First-principles data

With optB88-vdW//r2SCAN+rVV10, we obtain for WCl5 adsorbed on a full inhibitor layer of acetic acid (bound by AcOH → C2H3O2* + ½ H2; 7.4 per nm²), less one molecule per cell, on clean W(110) surface (1.48 nm² cell) (remark: not checked against measurements; the adsorbed precursor is ionized, so this holds only at about one per cell) a molecular adsorption energy (negative if bound) of -1.44 eV.

With r2SCAN+rVV10, we obtain for RuO4 adsorbed on a full inhibitor layer of HCOOH (bound by HCOOH → CHO2* + ½ H2; 7.6 per nm²) on clean Ru(0001) surface (1.57 nm² cell) (remark: not checked against measurements) a molecular adsorption energy (negative if bound) of -1.58 eV.

Calculations on Hf(NO3)4 adsorbed on amorphous SiO2 surface with an OH density of 4.1 nm⁻² (1.45 nm² cell) with rev-vdW-DF2//r2SCAN+rVV10 (remark: not checked against measurements; one patch of a glass that a learned potential made; the slab has a lower form) yield a molecular adsorption energy (negative if bound) of -1.32 eV.

With optB88-vdW//r2SCAN+rVV10, we obtain for WF6 adsorbed on a full inhibitor layer of bis(dimethylamino)dimethylsilane (bound by SiMe2(NMe2)2 → SiC4H12N* + C2H6N*; 1.1 per nm²) on bare TiN(100) slab (1.78 nm² cell) (remark: not checked against measurements) a molecular adsorption energy (negative if bound) of -3.03 eV.

Calculations on dichlorobis(cyclopentadienyl)hafnium adsorbed on a full inhibitor layer of butanethiol (bound by BuSH → C4H9S* + ½ H2; 6.1 per nm²), less one molecule per cell, on bare Cu(111) (1.48 nm² cell) with rev-vdW-DF2//r2SCAN+rVV10 (remark: not checked against measurements) yield a molecular adsorption energy (negative if bound) of -0.53 eV.

With ωB97M-V//r2SCAN+rVV10, we obtain for tricarbonyl(2,3-dimethylbutadiene)ruthenium adsorbed on a full inhibitor layer of acetic acid (bound by AcOH + NH2* → C2H3O2* + NH3; 4.3 per nm²) on amorphous Si3N4 film surface with NH2 and NH site densities of 4.3 and 4.3 nm⁻², respectively (1.16 nm² cell) (remark: not checked against measurements; one patch of a glass that a learned potential made; the slab has a lower form) a molecular adsorption energy (negative if bound) of -0.80 eV.

Calculations on dimethylbis(methylcyclopentadienyl)hafnium adsorbed on a full inhibitor layer of acetic acid (bound by AcOH + OH* → C2H3O2* + H2O; 6.7 per nm²) on amorphous HfO2 surface with an OH density of 6.7 nm⁻² (1.19 nm² cell) with rev-vdW-DF2//r2SCAN+rVV10 (remark: not checked against measurements; one patch of a glass that a learned potential made) yield a molecular adsorption energy (negative if bound) of -0.74 eV.

Calculations on trimethylaluminium adsorbed on a full inhibitor layer of aniline (bound by aniline + OH* → C6H6N* + H2O; 4.5 per nm²) on amorphous Al2O3 surface with an OH density of 7.2 nm⁻² (1.11 nm² cell) with rev-vdW-DF2//r2SCAN+rVV10 (remark: not checked against measurements; one patch of a glass that a learned potential made; the slab has a lower form) yield a molecular adsorption energy (negative if bound) of -0.38 eV.

Calculations on (cyclopentadienyl)tris(dimethylamido)hafnium adsorbed on AlN(0001), with NH2 on three in four of the top Al atoms and NH3 on the rest (1.00 nm² cell) with HSE06-D3(BJ)//r2SCAN+rVV10 (remark: not checked against measurements; the polar slab has an unscreened field) yield a molecular adsorption energy (negative if bound) of -0.83 eV.

Calculations on Mo(C6H6)2 adsorbed on a full inhibitor layer of aniline (bound by aniline → C6H6N* + ½ H2; 2.6 per nm²) on clean Mo(110) surface (1.54 nm² cell) with rev-vdW-DF2//r2SCAN+rVV10 (remark: not checked against measurements; a structure isn't fully relaxed) yield a molecular adsorption energy (negative if bound) of -0.54 eV.